DFT results

[scalar-relativistic r²SCAN] free pair of neutral aluminum and silicon atoms, minimum-energy electronic state among those found: highest occupied orbital energy (0.4 Å apart) = -4.66 eV, highest occupied orbital energy (0.45 Å apart) = -5.56 eV, highest occupied orbital energy (0.5 Å apart) = -4.93 eV, highest occupied orbital energy (0.6 Å apart) = -6.69 eV, highest occupied orbital energy (0.7 Å apart) = -6.91 eV, highest occupied orbital energy (0.8 Å apart) = -6.70 eV
[scalar-relativistic r²SCAN] free pair of neutral silicon and hafnium atoms, minimum-energy electronic state among those found: highest occupied orbital energy (0.25 Å apart) = -4.81 eV, highest occupied orbital energy (0.3 Å apart) = -5.28 eV, highest occupied orbital energy (0.35 Å apart) = -5.10 eV, highest occupied orbital energy (0.4 Å apart) = -4.57 eV, highest occupied orbital energy (0.45 Å apart) = -4.02 eV, highest occupied orbital energy (0.5 Å apart) = -4.02 eV
[scalar-relativistic r²SCAN] free pair of neutral phosphorus and molybdenum atoms, minimum-energy electronic state among those found: highest occupied orbital energy (0.5 Å apart) = -3.63 eV, highest occupied orbital energy (0.6 Å apart) = -3.72 eV, highest occupied orbital energy (0.7 Å apart) = -3.28 eV, highest occupied orbital energy (0.8 Å apart) = -3.31 eV, highest occupied orbital energy (0.9 Å apart) = -3.50 eV, highest occupied orbital energy (1 Å apart) = -3.75 eV
[scalar-relativistic r²SCAN] an isolated pair of neutral Tc and Bi atoms, lowest electronic state found: highest occupied orbital energy (0.9 Å apart) = -4.47 eV, highest occupied orbital energy (1 Å apart) = -3.88 eV, highest occupied orbital energy (1.1 Å apart) = -4.29 eV, highest occupied orbital energy (1.2 Å apart) = -4.13 eV, highest occupied orbital energy (1.3 Å apart) = -4.08 eV, highest occupied orbital energy (1.4 Å apart) = -3.87 eV
[scalar-relativistic r²SCAN] free pair of neutral silicon and zirconium atoms, minimum-energy electronic state among those found: highest occupied orbital energy (0.2 Å apart) = -2.73 eV, highest occupied orbital energy (0.25 Å apart) = -5.93 eV, highest occupied orbital energy (0.3 Å apart) = -5.18 eV, highest occupied orbital energy (0.35 Å apart) = -4.52 eV, highest occupied orbital energy (0.4 Å apart) = -3.96 eV, highest occupied orbital energy (0.45 Å apart) = -3.32 eV
[scalar-relativistic r²SCAN] free pair of neutral ruthenium and rhenium atoms, minimum-energy electronic state among those found: highest occupied orbital energy (0.35 Å apart) = -2.58 eV, highest occupied orbital energy (0.4 Å apart) = -3.73 eV, highest occupied orbital energy (0.45 Å apart) = -3.89 eV, highest occupied orbital energy (0.5 Å apart) = -3.73 eV, highest occupied orbital energy (0.6 Å apart) = -2.74 eV, highest occupied orbital energy (0.7 Å apart) = -4.33 eV
[scalar-relativistic r²SCAN] free pair of neutral nitrogen and tungsten atoms, minimum-energy electronic state among those found: highest occupied orbital energy (0.2 Å apart) = -3.13 eV, highest occupied orbital energy (0.25 Å apart) = -3.12 eV, highest occupied orbital energy (0.3 Å apart) = -3.14 eV, highest occupied orbital energy (0.35 Å apart) = -3.33 eV, highest occupied orbital energy (0.4 Å apart) = -3.62 eV, highest occupied orbital energy (0.45 Å apart) = -3.78 eV
[scalar-relativistic r²SCAN] an isolated pair of neutral H and Xe atoms, lowest electronic state found: highest occupied orbital energy (0.6 Å apart) = -2.29 eV, highest occupied orbital energy (0.7 Å apart) = -2.29 eV, highest occupied orbital energy (0.8 Å apart) = -2.26 eV, highest occupied orbital energy (0.9 Å apart) = -2.22 eV, highest occupied orbital energy (1 Å apart) = -2.15 eV, highest occupied orbital energy (1.1 Å apart) = -1.89 eV
[scalar-relativistic r²SCAN] an isolated pair of neutral Cr and W atoms, lowest electronic state found: highest occupied orbital energy (0.7 Å apart) = -3.23 eV, highest occupied orbital energy (0.8 Å apart) = -3.63 eV, highest occupied orbital energy (0.9 Å apart) = -3.74 eV, highest occupied orbital energy (1 Å apart) = -3.74 eV, highest occupied orbital energy (1.1 Å apart) = -3.73 eV, highest occupied orbital energy (1.2 Å apart) = -3.78 eV
[scalar-relativistic r²SCAN] free pair of neutral rhodium and cadmium atoms, minimum-energy electronic state among those found: highest occupied orbital energy (0.35 Å apart) = -3.94 eV, highest occupied orbital energy (0.4 Å apart) = -4.96 eV, highest occupied orbital energy (0.45 Å apart) = -4.13 eV, highest occupied orbital energy (0.5 Å apart) = -5.56 eV, highest occupied orbital energy (0.6 Å apart) = -5.03 eV, highest occupied orbital energy (0.7 Å apart) = -5.39 eV
[scalar-relativistic r²SCAN] free pair of neutral palladium and cesium atoms, minimum-energy electronic state among those found: highest occupied orbital energy (1.4 Å apart) = -2.95 eV, highest occupied orbital energy (1.5 Å apart) = -2.95 eV, highest occupied orbital energy (1.6 Å apart) = -2.94 eV, highest occupied orbital energy (1.8 Å apart) = -2.92 eV, highest occupied orbital energy (2 Å apart) = -2.93 eV, highest occupied orbital energy (2.2 Å apart) = -2.96 eV
[scalar-relativistic r²SCAN] free pair of neutral tellurium and lutetium atoms, minimum-energy electronic state among those found: highest occupied orbital energy (1.5 Å apart) = -3.62 eV, highest occupied orbital energy (1.6 Å apart) = -3.43 eV, highest occupied orbital energy (1.8 Å apart) = -3.80 eV, highest occupied orbital energy (2 Å apart) = -4.00 eV, highest occupied orbital energy (2.2 Å apart) = -4.22 eV, highest occupied orbital energy (2.4 Å apart) = -4.45 eV
[scalar-relativistic r²SCAN] an isolated pair of neutral He and Cr atoms, lowest electronic state found: highest occupied orbital energy (2 Å apart) = -3.62 eV, highest occupied orbital energy (2.2 Å apart) = -3.69 eV, highest occupied orbital energy (2.4 Å apart) = -3.73 eV, highest occupied orbital energy (2.6 Å apart) = -3.76 eV, highest occupied orbital energy (2.8 Å apart) = -3.78 eV
[scalar-relativistic r²SCAN] free pair of neutral hydrogen and rhenium atoms, minimum-energy electronic state among those found: highest occupied orbital energy (0.3 Å apart) = -5.30 eV, highest occupied orbital energy (0.35 Å apart) = -5.30 eV, highest occupied orbital energy (0.4 Å apart) = -5.29 eV, highest occupied orbital energy (0.45 Å apart) = -5.28 eV, highest occupied orbital energy (0.5 Å apart) = -5.26 eV, highest occupied orbital energy (0.6 Å apart) = -5.20 eV
[scalar-relativistic r²SCAN] free pair of neutral silicon and technetium atoms, minimum-energy electronic state among those found: highest occupied orbital energy (1.1 Å apart) = -3.87 eV, highest occupied orbital energy (1.2 Å apart) = -3.54 eV, highest occupied orbital energy (1.3 Å apart) = -3.53 eV, highest occupied orbital energy (1.4 Å apart) = -3.27 eV, highest occupied orbital energy (1.5 Å apart) = -4.06 eV, highest occupied orbital energy (1.6 Å apart) = -4.27 eV
[scalar-relativistic r²SCAN] free pair of neutral rubidium and barium atoms, minimum-energy electronic state among those found: highest occupied orbital energy (2.4 Å apart) = -2.20 eV, highest occupied orbital energy (2.6 Å apart) = -2.34 eV, highest occupied orbital energy (2.8 Å apart) = -2.41 eV, highest occupied orbital energy (3 Å apart) = -2.39 eV, highest occupied orbital energy (3.25 Å apart) = -2.27 eV, highest occupied orbital energy (3.5 Å apart) = -2.13 eV
[scalar-relativistic r²SCAN] an isolated pair of neutral Ge and Sn atoms, lowest electronic state found: highest occupied orbital energy (2.2 Å apart) = -4.99 eV
[scalar-relativistic r²SCAN] free pair of neutral sodium and lanthanum atoms, minimum-energy electronic state among those found: highest occupied orbital energy (0.2 Å apart) = -2.50 eV, highest occupied orbital energy (0.25 Å apart) = -2.46 eV, highest occupied orbital energy (0.3 Å apart) = -2.33 eV, highest occupied orbital energy (0.35 Å apart) = -2.50 eV, highest occupied orbital energy (0.4 Å apart) = -2.72 eV, highest occupied orbital energy (0.45 Å apart) = -2.79 eV
[scalar-relativistic r²SCAN] free pair of neutral helium and xenon atoms, minimum-energy electronic state among those found: highest occupied orbital energy (2.4 Å apart) = -8.20 eV, highest occupied orbital energy (2.6 Å apart) = -8.36 eV, highest occupied orbital energy (2.8 Å apart) = -8.46 eV, highest occupied orbital energy (3 Å apart) = -8.51 eV, highest occupied orbital energy (3.25 Å apart) = -8.55 eV
[scalar-relativistic r²SCAN] free pair of neutral sulfur and mercury atoms, minimum-energy electronic state among those found: highest occupied orbital energy (1.3 Å apart) = -6.28 eV, highest occupied orbital energy (1.4 Å apart) = -6.21 eV, highest occupied orbital energy (1.5 Å apart) = -6.16 eV, highest occupied orbital energy (1.6 Å apart) = -6.13 eV, highest occupied orbital energy (1.8 Å apart) = -6.05 eV, highest occupied orbital energy (2 Å apart) = -5.92 eV
[scalar-relativistic r²SCAN] an isolated pair of neutral O and Lu atoms, lowest electronic state found: highest occupied orbital energy (0.2 Å apart) = -5.60 eV, highest occupied orbital energy (0.25 Å apart) = -5.51 eV, highest occupied orbital energy (0.3 Å apart) = -4.45 eV, highest occupied orbital energy (0.35 Å apart) = -3.05 eV, highest occupied orbital energy (0.4 Å apart) = -3.66 eV, highest occupied orbital energy (0.45 Å apart) = -4.06 eV
[scalar-relativistic r²SCAN] free pair of neutral chlorine and lead atoms, minimum-energy electronic state among those found: highest occupied orbital energy (1.3 Å apart) = -2.92 eV, highest occupied orbital energy (1.4 Å apart) = -2.97 eV, highest occupied orbital energy (1.5 Å apart) = -3.02 eV, highest occupied orbital energy (1.6 Å apart) = -3.09 eV, highest occupied orbital energy (1.8 Å apart) = -3.28 eV, highest occupied orbital energy (2 Å apart) = -3.54 eV
[scalar-relativistic r²SCAN] an isolated pair of neutral Ga and Mo atoms, lowest electronic state found: highest occupied orbital energy (2.2 Å apart) = -3.83 eV, highest occupied orbital energy (2.4 Å apart) = -3.57 eV
[scalar-relativistic r²SCAN] free pair of neutral sulfur and rhenium atoms, minimum-energy electronic state among those found: highest occupied orbital energy (1.2 Å apart) = -4.60 eV, highest occupied orbital energy (1.3 Å apart) = -4.67 eV, highest occupied orbital energy (1.4 Å apart) = -4.31 eV, highest occupied orbital energy (1.5 Å apart) = -4.16 eV, highest occupied orbital energy (1.6 Å apart) = -4.14 eV, highest occupied orbital energy (1.8 Å apart) = -4.66 eV
[scalar-relativistic r²SCAN] free pair of neutral nickel and lead atoms, minimum-energy electronic state among those found: highest occupied orbital energy (0.35 Å apart) = -3.12 eV, highest occupied orbital energy (0.4 Å apart) = -4.18 eV, highest occupied orbital energy (0.45 Å apart) = -4.30 eV, highest occupied orbital energy (0.5 Å apart) = -4.06 eV, highest occupied orbital energy (0.6 Å apart) = -4.49 eV, highest occupied orbital energy (0.7 Å apart) = -5.39 eV
[scalar-relativistic r²SCAN] an isolated pair of neutral Ga and Kr atoms, lowest electronic state found: highest occupied orbital energy (1.2 Å apart) = -2.37 eV, highest occupied orbital energy (1.3 Å apart) = -2.41 eV, highest occupied orbital energy (1.4 Å apart) = -2.45 eV, highest occupied orbital energy (1.5 Å apart) = -2.48 eV, highest occupied orbital energy (1.6 Å apart) = -2.51 eV, highest occupied orbital energy (1.8 Å apart) = -2.58 eV
[scalar-relativistic r²SCAN] free pair of neutral fluorine and bismuth atoms, minimum-energy electronic state among those found: highest occupied orbital energy (1.2 Å apart) = -4.46 eV, highest occupied orbital energy (1.3 Å apart) = -4.43 eV, highest occupied orbital energy (1.4 Å apart) = -4.50 eV, highest occupied orbital energy (1.5 Å apart) = -4.62 eV, highest occupied orbital energy (1.6 Å apart) = -4.78 eV, highest occupied orbital energy (1.8 Å apart) = -5.12 eV
[scalar-relativistic r²SCAN] free pair of neutral silicon and tungsten atoms, minimum-energy electronic state among those found: highest occupied orbital energy (0.25 Å apart) = -5.56 eV, highest occupied orbital energy (0.3 Å apart) = -5.86 eV, highest occupied orbital energy (0.35 Å apart) = -6.13 eV, highest occupied orbital energy (0.4 Å apart) = -5.50 eV, highest occupied orbital energy (0.45 Å apart) = -4.68 eV, highest occupied orbital energy (0.5 Å apart) = -5.47 eV
[scalar-relativistic r²SCAN] free pair of neutral bromine and silver atoms, minimum-energy electronic state among those found: highest occupied orbital energy (0.7 Å apart) = -2.94 eV, highest occupied orbital energy (0.8 Å apart) = -3.77 eV, highest occupied orbital energy (0.9 Å apart) = -5.65 eV, highest occupied orbital energy (1 Å apart) = -6.32 eV, highest occupied orbital energy (1.1 Å apart) = -6.67 eV, highest occupied orbital energy (1.2 Å apart) = -6.80 eV
[scalar-relativistic r²SCAN] an isolated pair of neutral Si and Co atoms, lowest electronic state found: highest occupied orbital energy (0.5 Å apart) = -4.99 eV, highest occupied orbital energy (0.6 Å apart) = -4.85 eV, highest occupied orbital energy (0.7 Å apart) = -5.24 eV, highest occupied orbital energy (0.8 Å apart) = -4.83 eV, highest occupied orbital energy (0.9 Å apart) = -3.96 eV, highest occupied orbital energy (1 Å apart) = -3.60 eV
[scalar-relativistic r²SCAN] an isolated pair of neutral La and Au atoms, lowest electronic state found: highest occupied orbital energy (1.5 Å apart) = -3.02 eV, highest occupied orbital energy (1.6 Å apart) = -2.91 eV, highest occupied orbital energy (1.8 Å apart) = -2.67 eV, highest occupied orbital energy (2 Å apart) = -3.01 eV, highest occupied orbital energy (2.2 Å apart) = -2.80 eV, highest occupied orbital energy (2.4 Å apart) = -2.92 eV
[scalar-relativistic r²SCAN] free pair of neutral carbon and phosphorus atoms, minimum-energy electronic state among those found: highest occupied orbital energy (1.3 Å apart) = -8.10 eV, highest occupied orbital energy (1.4 Å apart) = -7.84 eV